DFT results

[BEEF-vdW on rev-vdW-DF2 geometries] bare rutile SnO₂(110), ordered monolayer of the amine C4H11N (R-NH2 → RNH2*, R = butyl), surface density 3.11 molecules per nm², 2 in each cell (remark: not checked against measurements; sensitive to the slab's thickness): monolayer formation energy per molecule from the uncoated substrate and the vapor (negative values favorable) = -1.59 eV
[rev-vdW-DF2] bare Ta(110) substrate, ordered monolayer of the phosphonic acid C6H2F5O3P (R-PO(OH)2 → RPO3H* + ½ H2, R = pentafluorophenyl), surface density 3.26 molecules per nm², 2 in each cell (remark: not checked against measurements): monolayer formation energy per molecule from the uncoated substrate and the vapor (negative values favorable) = -3.59 eV, ΔE_rxn per unit area (vs uncoated surface + gas, negative if exothermic) = -11.7 eV/nm², work function of the surface without the monolayer = 4.96 eV